Simulation summary

Within r2SCAN+rVV10, the (100) surface of defect chalcopyrite ZnGa2S4 in I-4 is found to have a semilocal ionization energy of 7.36 eV and a χ (semilocal DFT) of 4.41 eV.
The (010) face of SrCrO4 in P2_1/c, monoclinic was studied in r2SCAN+rVV10, where its semilocal ionization energy equals 7.56 eV and its χ (semilocal DFT) equals 4.45 eV.
Within r2SCAN+rVV10, the (102) face of ZnInAlSe4 in I-4, tetragonal is found to have a semilocal ionization energy of 6.50 eV and a χ (semilocal DFT) of 4.53 eV.
The (0001) surface of ZnSb2F12 in R-3 was studied in r2SCAN+rVV10, where its semilocal ionization energy equals 11.18 eV and its χ (semilocal DFT) equals 6.16 eV.
The (001) face of CdAlCl4 in P-1, triclinic was studied in r2SCAN+rVV10, where its semilocal ionization energy equals 6.53 eV and its χ (semilocal DFT) equals 3.22 eV.
The (10-10) face of BiInF8 in P6_222, hexagonal was studied in r2SCAN+rVV10, where its semilocal ionization energy equals 8.43 eV and its χ (semilocal DFT) equals 5.97 eV.
Within r2SCAN+rVV10, the (0001) face of ZnAl2Se3S in R-3m, rhombohedral is found to have a semilocal ionization energy of 5.36 eV and a χ (semilocal DFT) of 3.28 eV.
The (001) face of CuBeSeI in P-4m2, tetragonal was studied in r2SCAN+rVV10, where its semilocal ionization energy equals 5.01 eV and its χ (semilocal DFT) equals 3.18 eV.
Within r2SCAN+rVV10, the (100) face of Ba2ZnP2 in Ibam, orthorhombic is found to have a semilocal ionization energy of 2.69 eV and a χ (semilocal DFT) of 1.84 eV.
The (0001) face of lucabindiite (KAs4O6Cl) was studied in r2SCAN+rVV10, where its semilocal ionization energy equals 6.63 eV and its χ (semilocal DFT) equals 2.71 eV.
Within r2SCAN+rVV10, the (010) face of TlGeON in Pca2_1, orthorhombic is found to have a semilocal ionization energy of 5.31 eV and a χ (semilocal DFT) of 2.34 eV.
The (001) surface of K2CdBr2F2 in I4/mmm was studied in r2SCAN+rVV10, where its semilocal ionization energy equals 7.19 eV and its χ (semilocal DFT) equals 3.33 eV.
Within r2SCAN+rVV10, the (110) face of Tl3NbS4 in I-43m, cubic is found to have a semilocal ionization energy of 5.58 eV and a χ (semilocal DFT) of 2.98 eV.
Within r2SCAN+rVV10, the (100) surface of Zn2HfTiN4 in Pmn21 is found to have a semilocal ionization energy of 4.44 eV and a χ (semilocal DFT) of 2.81 eV.
Within r2SCAN+rVV10, the (001) face of Nb2O4BrCl in P-1, triclinic is found to have a semilocal ionization energy of 7.53 eV and a χ (semilocal DFT) of 5.60 eV.